Computed values

At the RPBE ΔSCF on r2SCAN+rVV10 geometries level, a C atom (bonded to N and 2 C, and to Ir of the surface; one of 2 alike) of intact adsorbed benzotriazole on bare Ir(111) (coverage 0.98 per nm²) (remark: not checked against measurements) shows a core-level C 1s binding-energy shift (relative to C bonded to N and 2 C in gaseous benzotriazole, a mean over 2 such atoms, after adding the adsorbate-free surface's work function) of -0.70 eV.
According to r2SCAN ΔSCF on r2SCAN+rVV10 geometries, a C atom (bonded to 3 H and C; one of 2 alike) of intact adsorbed Ru(EtCp)2 on hydroxylated monoclinic ZrO₂(1̄11) surface (4.5 bridging OH/nm²) (at a coverage of 0.75/nm²) (remark: not checked against measurements) has a core-level C 1s binding-energy shift (relative to C bonded to 3 H and C in gaseous Ru(EtCp)2) of -0.40 eV, an initial-state part of the C 1s shift (relative to C bonded to 3 H and C in gaseous Ru(EtCp)2) of 0.33 eV and a final-state (screening) part of the C 1s shift (relative to C bonded to 3 H and C in gaseous Ru(EtCp)2) of -0.73 eV.
At the PBEsol ΔSCF on HSE06 geometries level, a C atom (bonded to 1 C at 1.58 Å and 3 Si at 1.89 to 1.96 Å; 1.7 Å from the defect's centre; 3.7 Å into the 4H-SiC from the interface) at a Si vacancy (charge -1; spin moment 1 μB; 2.2 Å into the 4H-SiC from the interface) in a stack of SiO₂/4H-SiC(112̄0) (remark: atoms' shifts narrowly missed their lab check; one small model of the interface; the mean of any spin-split line; includes a wider rearrangement of the stack; atoms move off their sites) shows a core-level C 1s binding-energy shift (relative to the mean line inside the 4H-SiC without the defect) of 0.45 eV.
At the HSE06 ΔSCF on r2SCAN+rVV10 geometries level, a C atom (in a molecule with no bond to the surface; bonded to 2 C and 2 Co) of intact adsorbed dicobalt hexacarbonyl tert-butylacetylene on SiO₂(101) (α-cristobalite, single SiOH: 4.9 nm⁻²) (at a coverage of 0.61/nm²) (remark: not checked against measurements) shows a core-level C 1s binding-energy shift (relative to C bonded to 2 C and 2 Co in gaseous CCTBA) of -0.37 eV.
According to PBEsol ΔSCF on r2SCAN+rVV10 geometries, a C atom (bonded to 3 H and C; one of 2 alike) of intact adsorbed HNEt2 on bare (111)-oriented copper surface (at a coverage of 1.14/nm²) (remark: not checked against measurements; the hole is probably overscreened in this small cell) has a core-level C 1s binding-energy shift (relative to C bonded to 3 H and C in gaseous HNEt2, after adding the adsorbate-free surface's work function) of -0.79 eV.
According to HSE06 ΔSCF on r2SCAN+rVV10 geometries, a C atom (in C2H6N; bonded to 3 H and N; 2.3 Å above the adsorbate-free surface's top heavy atom) of reacted Ti(NMe2)4 (split into C6H18N3Ti (on N and Si) and C2H6N (on Si)) on bare β-Si3N4(0001) (coverage 0.67 per nm²) (remark: not checked against measurements; the surface is metastable, as it has a lower form; other products may be lower) has a core-level C 1s binding-energy shift (relative to C bonded to 3 H and N in gaseous Ti(NMe2)4, a mean over 8 such atoms) of 0.16 eV.
At the r2SCAN ΔSCF on r2SCAN+rVV10 geometries level, a C atom (bonded to 2 H and 2 C; one of 2 alike) of intact adsorbed BuNH2 on hydroxylated monoclinic HfO2(-111), with 2.3 terminal OH and 2.3 bridging OH per nm² (coverage 0.76 per nm²) (remark: not checked against measurements) shows a core-level C 1s binding-energy shift (relative to C bonded to 2 H and 2 C in gaseous BuNH2, a mean over 2 such atoms) of -0.27 eV, an initial-state part of the C 1s shift (relative to C bonded to 2 H and 2 C in gaseous BuNH2, a mean over 2 such atoms) of 0.68 eV and a final-state (screening) part of the C 1s shift (relative to C bonded to 2 H and 2 C in gaseous BuNH2, a mean over 2 such atoms) of -0.95 eV.
At the r2SCAN ΔSCF on r2SCAN+rVV10 geometries level, a C atom (bonded to N and 3 C) of intact adsorbed Ta(NtBu)(NEt2)3 on bare Mo(110) (coverage 0.65 per nm²) (remark: not checked against measurements) shows a core-level C 1s binding-energy shift (relative to C bonded to N and 3 C in gaseous Ta(NtBu)(NEt2)3, after adding the adsorbate-free surface's work function) of 0.08 eV, an initial-state part of the C 1s shift (relative to C bonded to N and 3 C in gaseous Ta(NtBu)(NEt2)3, after adding the adsorbate-free surface's work function) of 1.99 eV and a final-state (screening) part of the C 1s shift (relative to C bonded to N and 3 C in gaseous Ta(NtBu)(NEt2)3, after adding the adsorbate-free surface's work function) of -1.91 eV.
At the r2SCAN ΔSCF on r2SCAN+rVV10 geometries level, a C atom (bonded to 3 H and In; C-In 2.11 Å) of intact adsorbed InMe3 on AlN(0001) with 3/4 ML of F (1 ML = one per top-layer Al atom) (at a coverage of 1.00/nm²) (remark: not checked against measurements; the slab has an unscreened polarization field; partly dissociated, with a bond stretched by over 18%; at best metastable, as a reacted form is lower; a bond of the surface opens) shows a core-level C 1s binding-energy shift (relative to C bonded to 3 H and In in gaseous InMe3) of 1.30 eV, an initial-state part of the C 1s shift (relative to C bonded to 3 H and In in gaseous InMe3) of 2.26 eV and a final-state (screening) part of the C 1s shift (relative to C bonded to 3 H and In in gaseous InMe3) of -0.96 eV.
At the r2SCAN ΔSCF on r2SCAN+rVV10 geometries level, a C atom (in C4H10O2Si; bonded to 3 H and C; one of 2 alike) of the adsorbed product of the step O-H* + O-Si(OEt)3* → (O)2Si(OEt)2* + EtOH (earlier: Si(OEt)4 binds at O-H and loses OEt as EtOH) on hydroxyl-terminated α-Al₂O₃(0001) at a bridging OH coverage of 15.3 nm⁻² (at a coverage of 0.73/nm²) (remark: not checked against measurements; the product may have lower forms) shows a core-level C 1s binding-energy shift (relative to C bonded to 3 H and C in gaseous Si(OEt)4) of -0.99 eV, an initial-state part of the C 1s shift (relative to C bonded to 3 H and C in gaseous Si(OEt)4) of -0.29 eV and a final-state (screening) part of the C 1s shift (relative to C bonded to 3 H and C in gaseous Si(OEt)4) of -0.70 eV.
At the HSE06 ΔSCF on r2SCAN+rVV10 geometries level, a C atom (in C8H11O2Si; bonded to H and 2 C; one of 5 alike) of the adsorbed product of the step Si-H* + SiPh(OMe)3 → Si-SiPh(OMe)2* + MeOH on (2×1)-reconstructed Si(100) surface with each dimer atom capped by one H (at a coverage of 0.85/nm²) (remark: not checked against measurements; the product may have lower forms; less sure, as electrons probably drifted into a level that the hole pulls down) shows a core-level C 1s binding-energy shift (relative to C bonded to H and 2 C in gaseous SiPh(OMe)3, a mean over 2 such atoms) of -0.84 eV.
At the RPBE ΔSCF on r2SCAN+rVV10 geometries level, a C atom (bonded to H, 2 C and Mo; one of 2 alike) of intact adsorbed Mo(C6H6)2 on Ru(0001)-(2×2) with 0.25 ML of O in hcp sites (at a coverage of 0.99/nm²) (remark: not checked against measurements; partly dissociated, with a bond stretched by over 18%; at best metastable, as a reacted form is lower; a bond of the surface opens) shows a core-level C 1s binding-energy shift (relative to C bonded to H, 2 C and Mo in gaseous Mo(C6H6)2, after adding the adsorbate-free surface's work function) of -0.97 eV.
According to PBEsol ΔSCF on r2SCAN+rVV10 geometries, a C atom (in C5H5; bonded to H and 2 C, and to Pt of the surface; one of 3 alike) of the adsorbed product of the step RuCp2 → Ru(C5H5)* + C5H5* on Pt(111)-(2×2) with 0.25 ML of O in fcc sites (at a coverage of 0.94/nm²) (remark: not checked against measurements; the program warned about the relaxation's electronic state; the product may have lower forms) has a core-level C 1s binding-energy shift (relative to C bonded to H, 2 C and Ru in gaseous RuCp2, after adding the adsorbate-free surface's work function) of -0.49 eV.
At the PBEsol ΔSCF on r2SCAN+rVV10 geometries level, a C atom (bonded to H and 2 C; one of 5 alike) of intact adsorbed aniline on bare GaN(10-10) (coverage 1.01 per nm²) (remark: not checked against measurements) shows a core-level C 1s binding-energy shift (relative to C bonded to H and 2 C in gaseous aniline, a mean over 5 such atoms) of 0.23 eV.
According to RPBE ΔSCF on r2SCAN+rVV10 geometries, a C atom (in C2H5Ga; bonded to 3 H and C) of reacted GaEt3 (split into C2H5Ga (on Ta), C2H5 (on Ta), C2H4 (on Ta) and H (on Ta)) on bare Ta(110) (coverage 0.81 per nm²) (remark: not checked against measurements; other products may be lower; the hole is probably overscreened in this small cell; a charge-transfer final state, so the main line may lie higher) has a core-level C 1s binding-energy shift (relative to C bonded to 3 H and C in gaseous GaEt3, after adding the adsorbate-free surface's work function) of -0.67 eV.
At the r2SCAN ΔSCF on HSE06 geometries level, a C atom (bonded to 1 H at 1.11 Å and 3 Si at 1.93 to 1.94 Å; bonded to the added H; 3.9 Å into the 4H-SiC from the interface at the Si face (0001) of 4H-SiC) at interstitial H (charge +1; 4.6 Å into the 4H-SiC from the interface at the Si face (0001) of 4H-SiC) in a stack of Al₂O₃/4H-SiC(0001) (remark: atoms' shifts narrowly missed their lab check; one small model of the interface) shows a core-level C 1s binding-energy shift (relative to the same atom without the defect) of 1.50 eV.
According to all-electron r2SCAN ΔSCF on r2SCAN+rVV10 geometries, a C atom (bonded to 2 F and C; one of 2 alike) of gaseous hexafluorobutadiene (C4F6) (isolated-molecule calculation) has a core-level C 1s binding-energy shift (relative to C bonded to 4 H in gaseous CH4) of 5.10 eV.
According to PBEsol ΔSCF on r2SCAN+rVV10 geometries, a C atom (in C6H16HfN2; bonded to 3 H and N; one of 2 alike) of the adsorbed product of the step O-H* + O-Hf(NEtMe)3* → (O)2Hf(NEtMe)2* + HNEtMe (earlier: Hf(NEtMe)4 binds at O-H and loses NEtMe as HNEtMe) on a-Ta₂O₅ (4.7 OH/nm²) (at a coverage of 0.79/nm²) (remark: not checked against measurements; one small patch, and a learned potential made the glass; the surface is metastable, as it has a lower form; the product may have lower forms) has a core-level C 1s binding-energy shift (relative to C bonded to 3 H and N in gaseous Hf(NEtMe)4, a mean over 4 such atoms) of -0.46 eV.
According to PBEsol ΔSCF on r2SCAN+rVV10 geometries, a C atom (bonded to O, and to O and Zn of the surface) of intact adsorbed CO on hydroxylated wurtzite ZnO(0001) (5.6 bridging OH/nm²) (at a coverage of 0.92/nm²) (remark: not checked against measurements; the slab has an unscreened polarization field; a bond of the surface opens) has a core-level C 1s binding-energy shift (relative to C bonded to O in gaseous CO) of -6.27 eV.
At the PBEsol ΔSCF on r2SCAN+rVV10 geometries level, a C atom (in C6H7; bonded to 3 C, and to Ni of the surface) of reacted Pt(MeCp)Me3 (split into C2H6Pt (on Ni and Si), C6H7 (on Ni and Si) and CH3 (on Si)) on clean (010)-oriented NiSi surface (Pnma convention, b shorter than a and c) (at a coverage of 0.89/nm²) (remark: not checked against measurements; the thin slab distorts; the surface is metastable, as it has a lower form; other products may be lower) shows a core-level C 1s binding-energy shift (relative to C bonded to 3 C and Pt in gaseous Pt(MeCp)Me3, after adding the adsorbate-free surface's work function) of -1.29 eV.
At the HSE06 ΔSCF on r2SCAN+rVV10 geometries level, a C atom (in C12H21O2Ti; bonded to 3 C and Ti; one of 5 alike) of the adsorbed product of the step O-H* + Ti(C5Me5)(OMe)3 → O-Ti(C5Me5)(OMe)2* + MeOH on hydroxylated anatase TiO2(001), with 4.7 terminal OH per nm² (coverage 0.78 per nm²) (remark: not checked against measurements; the real surface's full reconstruction is left out; the product may have lower forms) shows a core-level C 1s binding-energy shift (relative to C bonded to 3 C and Ti in gaseous Ti(C5Me5)(OMe)3) of 0.24 eV.
According to HSE06 ΔSCF on r2SCAN+rVV10 geometries, a C atom (in C2H6GaO3; bonded to 3 H and O) of the adsorbed product of the step O-GaMe2* + O3 → O-GaMe(OOOMe)* (earlier: GaMe3 binds at O-H and loses Me as CH4) on (010) β-Ga₂O₃ hydroxylated to 5.8 bridging and 5.8 terminal OH/nm² (at a coverage of 0.73/nm²) (remark: not checked against measurements; the product may have lower forms) has a core-level C 1s binding-energy shift (relative to C bonded to 3 H and Ga in gaseous GaMe3) of 1.62 eV.
According to r2SCAN ΔSCF, nitrogen replacing carbon paired with gallium replacing silicon (NC–GaSi) in 4H-CSi (4H polytype, charge 0, on the Si site with 4 C at 1.89 to 1.90 Å and the C site with 4 Si at 1.88 to 1.90 Å, atom: C with 3 Si at 1.85 to 1.86 Å and 1 Ga at 1.97 Å, 2.0 Å from the defect) (remark: such values missed their lab check) has a core-level C 1s binding-energy shift (relative to the same site in the perfect crystal) of -0.43 eV, a core-level C 1s binding-energy shift (relative to the mean over C's sites in the perfect crystal) of -0.41 eV, an initial-state part of the C 1s shift (relative to the same site in the perfect crystal) of -0.38 eV and a final-state (screening) part of the C 1s shift (relative to the same site in the perfect crystal) of -0.05 eV.
At the RPBE ΔSCF on r2SCAN+rVV10 geometries level, a C atom (in C2H4; bonded to 2 H and C, and to 2 W of the surface) of the adsorbed product of the step Et* → CH2=CH2* + H* (earlier: Et is adsorbed alone) on bare (110)-oriented tungsten surface (at a coverage of 0.88/nm²) (remark: not checked against measurements; the product may have lower forms) shows a core-level C 1s binding-energy shift (relative to C bonded to 3 H and C in gaseous C2H6, after adding the adsorbate-free surface's work function) of -1.82 eV.